First-principles data

Q: What does LAK on r2SCAN geometries give for an In atom (with a share of the trapped electrons; neighbours O at 2.12, 2.15, 2.30 and 2.31 Å; nearest metal Zn at 2.66 Å; 1.88 Å from the defect) at an O vacancy holding one H (charge -1; as H on metal; the missing O was bonded to 2 In, 1 Ga and 1 Zn; nearest metals In at 1.9 Å, Ga at 1.9 Å, Zn at 2.0 Å, In at 2.7 Å and Ga at 3.6 Å) in melt-quenched amorphous InGaZnO4 (quench rate 270 K/ps) (remark: such values missed their lab check, which had only other elements; a learned potential made the glass; it may ionize in a larger cell; metals trap two of the electrons, and in HSE06 such forms are almost never as stable as charge +1)?
A: The C_Q(¹¹⁵In) is -378 MHz and the EFG tensor asymmetry is 0.37.